Simulation summary

r²SCAN+rVV10 run on a free-standing (101) film of 6 cation layers cut from tetragonal (P42/nmc) Hf0.5Zr0.5O2, indexed on a 3.6 × 3.6 × 5.2 Å cell, Hf and Zr in alternate planes, with 2 H2O taken up on each face, doped with 2 Gd for Hf and 1 O vacancy per 45 Å² cell, dopants in the outermost cation layer at the face with the higher vacuum level before doping (remark: this method missed its lab check) finished: dopant segregation energy relative to the middle of the slab (negative = favorable) = -0.450 eV per Gd
PBEsol on r²SCAN+rVV10 geometries run on a free-standing (111) film of 6 cation layers cut from polar orthorhombic (Pca21) ZrO2, polar axis c, with 1 × (OH⁻ added on the positive face and H⁺ added on the negative face), doped with 2 Gd for Zr and 1 O vacancy per 46 Å² cell, dopants in the outermost cation layer at the polarization's positive face (remark: the same calculation in r2SCAN+rVV10 missed its lab check; includes a lasting rearrangement of the host; the doped film is only metastable with the dopants in the middle) finished: dopant segregation energy relative to the middle of the slab (negative = favorable) = -0.967 eV per Gd